Calculated properties

a-GaZnO (Ga:Zn = 1:1), Ga atom (bonded to 4 O; 3.20 Å from the defect) at an O vacancy with one H 2.8 Å away (charge -1; as H on metal; the missing O was bonded to 2 Ga and 1 Zn; the metals nearest to the vacant site are Ga at 1.5 Å, Zn at 1.9 Å, Ga at 2.1 Å, Zn at 3.3 Å and Ga at 3.4 Å) / r²SCAN (remark: not checked against measurements; a learned potential made the glass; metals trap two of the electrons; without the cell's charged background, about 0.2 eV higher per unit of positive charge; with the core hole its sign may differ) / Ga 1s XPS binding energy shift (initial-state approximation) referenced to the mean of all Ga sites in the defect-free film -0.14 eV / Ga 1s binding energy shift without final-state effects, relative to the same atom in the absence of the defect -0.11 eV
amorphous In-Ga oxide (In:Ga = 1:2), Ga atom (bonded to 4 O; 3.90 Å from the defect) at interstitial H (charge +1; as a hydroxyl; nearest metals Ga at 2.4 Å, In at 2.6 Å, Ga at 3.1 Å, Ga at 3.2 Å and In at 3.2 Å) / r²SCAN (remark: not checked against measurements; a learned potential made the glass; includes a lasting rearrangement of the glass; without the cell's charged background, about 0.2 eV higher per unit of positive charge; with the core hole its sign may differ) / Ga 1s XPS binding energy shift (initial-state approximation) referenced to the mean of all Ga sites in the defect-free film -0.04 eV / Ga 1s binding energy shift without final-state effects, relative to the same atom in the absence of the defect -0.16 eV
amorphous form of Ga2O3, Ga atom (bonded to 4 O; 3.87 Å from the defect) at interstitial H (charge -1; as H on metal; nearest metals Ga at 1.6 Å, Ga at 1.9 Å, Ga at 2.9 Å, Ga at 3.0 Å and Ga at 3.4 Å) / r²SCAN (remark: not checked against measurements; a learned potential made the glass; usually not the lowest form at this charge; includes a lasting rearrangement of the glass; without the cell's charged background, about 0.2 eV higher per unit of positive charge; with the core hole its sign may differ) / Ga 1s XPS binding energy shift (initial-state approximation) referenced to the mean of all Ga sites in the defect-free film -0.03 eV / Ga 1s binding energy shift without final-state effects, relative to the same atom in the absence of the defect -0.02 eV
non-crystalline In–Ga–Zn oxide with [In]:[Ga]:[Zn] = 1:4:1, Ga atom (bonded to 5 O; 3.98 Å from the defect) at an O vacancy holding one H (charge +1; as H on metal; the missing O was bonded to 1 In, 1 Ga and 1 Zn; nearest metals Ga at 1.9 Å, In at 2.1 Å, Zn at 2.2 Å, Ga at 3.5 Å and Zn at 3.6 Å) / r²SCAN (remark: not checked against measurements; a learned potential made the glass; without the cell's charged background, about 0.2 eV higher per unit of positive charge; with the core hole its sign may differ) / Ga 1s XPS binding energy shift (initial-state approximation) referenced to the mean of all Ga sites in the defect-free film 0.16 eV / Ga 1s binding energy shift without final-state effects, relative to the same atom in the absence of the defect 0.26 eV
a-InGaO (In:Ga = 1:1), Ga atom (bonded to 5 O; 3.38 Å from the defect) at interstitial H (charge -1; as H on metal; nearest metals Ga at 1.5 Å, In at 2.3 Å, Ga at 3.2 Å, In at 3.3 Å and Ga at 3.3 Å) / r²SCAN (remark: not checked against measurements; a learned potential made the glass; usually not the lowest form at this charge; without the cell's charged background, about 0.2 eV higher per unit of positive charge; with the core hole its sign may differ) / Ga 1s XPS binding energy shift (initial-state approximation) referenced to the mean of all Ga sites in the defect-free film -0.15 eV / Ga 1s binding energy shift without final-state effects, relative to the same atom in the absence of the defect -0.25 eV
amorphous In-Ga oxide (In:Ga = 1:5), Ga atom (bonded to 4 O; 3.90 Å from the defect) at interstitial H (charge -1; as a hydroxyl; nearest metals Ga at 2.6 Å, Ga at 2.6 Å, Ga at 2.8 Å, Ga at 2.8 Å and In at 3.0 Å) / r²SCAN (remark: not checked against measurements; a learned potential made the glass; the structure isn't a minimum in HSE06; metals trap two of the electrons, and in HSE06 such forms are almost never as stable as charge +1; includes a lasting rearrangement of the glass; without the cell's charged background, about 0.2 eV higher per unit of positive charge; with the core hole its sign may differ) / Ga 1s XPS binding energy shift (initial-state approximation) referenced to the mean of all Ga sites in the defect-free film 0.16 eV / Ga 1s binding energy shift without final-state effects, relative to the same atom in the absence of the defect 0.02 eV
amorphous InGaZnO4 (cooled at 3 K/ps), Ga atom (bonded to 4 O; 3.28 Å from the defect) at an O vacancy holding one H (charge -1; as H on metal; the missing O was bonded to 1 In, 1 Ga and 1 Zn; nearest metals Zn at 1.7 Å, In at 2.0 Å, Ga at 2.6 Å, Ga at 3.4 Å and Ga at 3.6 Å) / r²SCAN (remark: not checked against measurements; a learned potential made the glass; metals trap two of the electrons, and in HSE06 such forms are almost never as stable as charge +1; without the cell's charged background, about 0.2 eV higher per unit of positive charge; with the core hole its sign may differ) / Ga 1s XPS binding energy shift (initial-state approximation) referenced to the mean of all Ga sites in the defect-free film -0.12 eV / Ga 1s binding energy shift without final-state effects, relative to the same atom in the absence of the defect -0.02 eV
non-crystalline In–Ga–Zn oxide with [In]:[Ga]:[Zn] = 2:3:1, Ga atom (bonded to 4 O; 3.89 Å from the defect) at an O vacancy with one H 2.6 Å away (charge -1; as H on metal; the missing O was bonded to 3 In; the metals nearest to the vacant site are In at 1.5 Å, In at 2.0 Å, In at 2.3 Å, Ga at 3.1 Å and Zn at 3.2 Å) / r²SCAN (remark: not checked against measurements; a learned potential made the glass; metals trap two of the electrons, and in HSE06 such forms are almost never as stable as charge +1; without the cell's charged background, about 0.2 eV higher per unit of positive charge; with the core hole its sign may differ) / Ga 1s XPS binding energy shift (initial-state approximation) referenced to the mean of all Ga sites in the defect-free film -0.14 eV / Ga 1s binding energy shift without final-state effects, relative to the same atom in the absence of the defect 0.14 eV
a-InGaO (In:Ga = 2:1), Ga atom (bonded to 6 O; 3.66 Å from the defect) at an O vacancy holding two H (charge 0; as two H on metals; the missing O was bonded to 2 In and 2 Ga; nearest metals Ga at 2.0 Å, Ga at 2.0 Å, In at 2.6 Å, In at 2.6 Å and Ga at 3.5 Å) / r²SCAN (remark: not checked against measurements; a learned potential made the glass; with the core hole its sign may differ) / Ga 1s XPS binding energy shift (initial-state approximation) referenced to the mean of all Ga sites in the defect-free film -0.31 eV / Ga 1s binding energy shift without final-state effects, relative to the same atom in the absence of the defect 0.00 eV
non-crystalline In–Ga–Zn oxide with [In]:[Ga]:[Zn] = 1:2:1, Ga atom (bonded to 5 O; 3.15 Å from the defect) at an O vacancy with one H 2.4 Å away (charge -1; as H on metal; the missing O was bonded to 3 Ga; the metals nearest to the vacant site are Ga at 1.4 Å, Zn at 2.0 Å, Ga at 2.3 Å, Zn at 3.0 Å and Ga at 3.2 Å) / r²SCAN (remark: not checked against measurements; a learned potential made the glass; metals trap two of the electrons, and in HSE06 such forms are almost never as stable as charge +1; without the cell's charged background, about 0.2 eV higher per unit of positive charge; with the core hole its sign may differ) / Ga 1s XPS binding energy shift (initial-state approximation) referenced to the mean of all Ga sites in the defect-free film -0.30 eV / Ga 1s binding energy shift without final-state effects, relative to the same atom in the absence of the defect -0.10 eV
a-GaZnO (Ga:Zn = 5:1), Ga atom (bonded to 4 O; 3.88 Å from the defect) at an O vacancy holding one H (charge +1; as H on metal; the missing O was bonded to 2 Ga and 1 Zn; nearest metals Ga at 1.8 Å, Ga at 2.2 Å, Zn at 2.4 Å, Ga at 2.9 Å and Ga at 3.1 Å) / r²SCAN (remark: not checked against measurements; a learned potential made the glass; without the cell's charged background, about 0.2 eV higher per unit of positive charge; with the core hole its sign may differ) / Ga 1s XPS binding energy shift (initial-state approximation) referenced to the mean of all Ga sites in the defect-free film -0.17 eV / Ga 1s binding energy shift without final-state effects, relative to the same atom in the absence of the defect 0.09 eV
amorphous Ga-Zn oxide (Ga:Zn = 2:1), Ga atom (bonded to 4 O; 3.31 Å from the defect) at an O vacancy (charge 0; the missing O was bonded to 2 Ga and 1 Zn; nearest metals Ga at 1.4 Å, Ga at 1.6 Å, Zn at 2.4 Å, Ga at 3.1 Å and Ga at 3.3 Å) / r²SCAN (remark: not checked against measurements; a learned potential made the glass; with the core hole its sign may differ) / Ga 1s XPS binding energy shift (initial-state approximation) referenced to the mean of all Ga sites in the defect-free film 0.39 eV / Ga 1s binding energy shift without final-state effects, relative to the same atom in the absence of the defect -0.19 eV
amorphous In-Ga-Zn oxide (In:Ga:Zn = 2:1:3), Ga atom (bonded to 5 O; 3.39 Å from the defect) at an O vacancy (charge +2; the missing O was bonded to 3 In and 1 Zn; nearest metals In at 2.3 Å, In at 2.3 Å, In at 2.4 Å, Zn at 2.8 Å and Zn at 3.3 Å) / r²SCAN (remark: not checked against measurements; a learned potential made the glass; without the cell's charged background, about 0.2 eV higher per unit of positive charge; with the core hole its sign may differ) / Ga 1s XPS binding energy shift (initial-state approximation) referenced to the mean of all Ga sites in the defect-free film 0.05 eV / Ga 1s binding energy shift without final-state effects, relative to the same atom in the absence of the defect -0.13 eV
non-crystalline In–Ga–Zn oxide with [In]:[Ga]:[Zn] = 1:3:2, Ga atom (bonded to 4 O; 3.05 Å from the defect) at an O vacancy holding one H (charge -1; as H on metal; the missing O was bonded to 2 Ga and 1 Zn; nearest metals Ga at 1.5 Å, Ga at 1.7 Å, Zn at 2.3 Å, Ga at 3.2 Å and Ga at 3.3 Å) / r²SCAN (remark: not checked against measurements; a learned potential made the glass; metals trap two of the electrons, and in HSE06 such forms are almost never as stable as charge +1; without the cell's charged background, about 0.2 eV higher per unit of positive charge; with the core hole its sign may differ) / Ga 1s XPS binding energy shift (initial-state approximation) referenced to the mean of all Ga sites in the defect-free film -0.41 eV / Ga 1s binding energy shift without final-state effects, relative to the same atom in the absence of the defect -0.07 eV
a-GaZnO (Ga:Zn = 1:5), Ga atom (bonded to 4 O; 3.83 Å from the defect) at interstitial H (charge +1; as a hydroxyl; nearest metals Zn at 2.4 Å, Zn at 2.5 Å, Zn at 2.6 Å, Zn at 2.8 Å and Zn at 2.8 Å) / r²SCAN (remark: not checked against measurements; a learned potential made the glass; without the cell's charged background, about 0.2 eV higher per unit of positive charge; with the core hole its sign may differ) / Ga 1s XPS binding energy shift (initial-state approximation) referenced to the mean of all Ga sites in the defect-free film 0.06 eV / Ga 1s binding energy shift without final-state effects, relative to the same atom in the absence of the defect -0.01 eV
amorphous In-Ga oxide (In:Ga = 3:1), Ga atom (neighbours O at 1.89, 1.90, 1.92, 2.10 and 2.19 Å; H at 1.88 Å; nearest metal Ga at 3.03 Å; 1.88 Å from the defect) at an O vacancy holding one H (charge -1; as H on metal; the missing O was bonded to 3 In and 1 Ga; nearest metals In at 1.9 Å, In at 2.0 Å, Ga at 2.1 Å, In at 2.7 Å and Ga at 3.7 Å) / r²SCAN (remark: not checked against measurements; a learned potential made the glass; it may ionize in a larger cell; metals trap two of the electrons, and in HSE06 such forms are almost never as stable as charge +1; without the cell's charged background, about 0.2 eV higher per unit of positive charge; with the core hole its sign may differ) / Ga 1s XPS binding energy shift (initial-state approximation) referenced to the mean of all Ga sites in the defect-free film 0.14 eV / Ga 1s binding energy shift without final-state effects, relative to the same atom in the absence of the defect 0.22 eV
a-GaZnO (Ga:Zn = 1:2), Ga atom (bonded to 4 O; 3.99 Å from the defect) at interstitial H (charge +1; as a hydroxyl; nearest metals Zn at 2.2 Å, Ga at 2.5 Å, Zn at 2.5 Å, Zn at 2.9 Å and Ga at 3.0 Å) / r²SCAN (remark: not checked against measurements; a learned potential made the glass; without the cell's charged background, about 0.2 eV higher per unit of positive charge; with the core hole its sign may differ) / Ga 1s XPS binding energy shift (initial-state approximation) referenced to the mean of all Ga sites in the defect-free film -0.29 eV / Ga 1s binding energy shift without final-state effects, relative to the same atom in the absence of the defect 0.02 eV
non-crystalline In–Ga–Zn oxide with [In]:[Ga]:[Zn] = 4:2:3, Ga atom (with a share of the trapped electrons; neighbours O at 1.90, 1.93 and 2.04 Å; nearest metal Zn at 2.60 Å; 1.69 Å from the defect) at an O vacancy (charge 0; the missing O was bonded to 1 In, 1 Ga and 1 Zn; nearest metals Ga at 1.7 Å, Zn at 1.9 Å, In at 2.4 Å, Zn at 3.0 Å and Zn at 3.5 Å) / r²SCAN (remark: not checked against measurements; a learned potential made the glass; with the core hole its sign may differ) / Ga 1s XPS binding energy shift (initial-state approximation) referenced to the mean of all Ga sites in the defect-free film -0.08 eV / Ga 1s binding energy shift without final-state effects, relative to the same atom in the absence of the defect -0.07 eV
non-crystalline In–Ga–Zn oxide with [In]:[Ga]:[Zn] = 10:1:1, Ga atom (bonded to 5 O; 2.38 Å from the defect) at interstitial H (charge +1; as a hydroxyl; nearest metals Ga at 2.4 Å, In at 2.6 Å, In at 2.8 Å, In at 2.9 Å and Zn at 3.2 Å) / r²SCAN (remark: not checked against measurements; a learned potential made the glass; includes a lasting rearrangement of the glass; without the cell's charged background, about 0.2 eV higher per unit of positive charge; with the core hole its sign may differ) / Ga 1s XPS binding energy shift (initial-state approximation) referenced to the mean of all Ga sites in the defect-free film 0.21 eV / Ga 1s binding energy shift without final-state effects, relative to the same atom in the absence of the defect 0.16 eV
non-crystalline In–Ga–Zn oxide with [In]:[Ga]:[Zn] = 1:1:2, Ga atom (neighbours O at 1.83, 1.83, 1.83 and 1.93 Å; nearest metal Ga at 2.90 Å; 2.41 Å from the defect) at interstitial H (charge +1; as a hydroxyl; nearest metals Ga at 2.4 Å, Zn at 2.5 Å, Ga at 2.7 Å, Zn at 2.8 Å and In at 2.9 Å) / r²SCAN (remark: not checked against measurements; a learned potential made the glass; without the cell's charged background, about 0.2 eV higher per unit of positive charge; with the core hole its sign may differ) / Ga 1s XPS binding energy shift (initial-state approximation) referenced to the mean of all Ga sites in the defect-free film 0.54 eV / Ga 1s binding energy shift without final-state effects, relative to the same atom in the absence of the defect 0.70 eV
amorphous In-Ga-Zn oxide (In:Ga:Zn = 3:1:1), Ga atom (with a share of the trapped electrons; neighbours O at 1.87, 1.94 and 2.11 Å; nearest metal Zn at 2.33 Å; 1.09 Å from the defect) at an O vacancy with one H 3.9 Å away (charge -1; as H on metal; the missing O was bonded to 2 In and 1 Zn; the metals nearest to the vacant site are Ga at 1.1 Å, Zn at 1.8 Å, Zn at 2.0 Å, In at 3.3 Å and Zn at 3.4 Å) / r²SCAN (remark: not checked against measurements; a learned potential made the glass; it may ionize in a larger cell; metals trap two of the electrons, and in HSE06 such forms are almost never as stable as charge +1; without the cell's charged background, about 0.2 eV higher per unit of positive charge; with the core hole its sign may differ) / Ga 1s XPS binding energy shift (initial-state approximation) referenced to the mean of all Ga sites in the defect-free film 0.19 eV / Ga 1s binding energy shift without final-state effects, relative to the same atom in the absence of the defect 0.23 eV
non-crystalline In–Ga–Zn oxide with [In]:[Ga]:[Zn] = 1:3:6, Ga atom (with a share of the trapped electrons; neighbours O at 1.86, 1.88 and 1.90 Å; nearest metal Zn at 2.45 Å; 1.64 Å from the defect) at an O vacancy (charge 0; the missing O was bonded to 1 Ga and 3 Zn; nearest metals Zn at 1.5 Å, Ga at 1.6 Å, Zn at 2.0 Å, Zn at 2.7 Å and Zn at 3.5 Å) / r²SCAN (remark: not checked against measurements; a learned potential made the glass; with the core hole its sign may differ) / Ga 1s XPS binding energy shift (initial-state approximation) referenced to the mean of all Ga sites in the defect-free film -0.09 eV / Ga 1s binding energy shift without final-state effects, relative to the same atom in the absence of the defect 0.03 eV
non-crystalline In–Ga–Zn oxide with [In]:[Ga]:[Zn] = 1:1:4, Ga atom (neighbours O at 1.79, 1.83, 1.84 and 1.94 Å; nearest metal In at 3.04 Å), defect-free, quenched sample 6 / r²SCAN (remark: not checked against measurements; a learned potential made the glass) / Ga 1s XPS binding energy shift (initial-state approximation) referenced to the mean of all Ga sites in the defect-free film 0.18 eV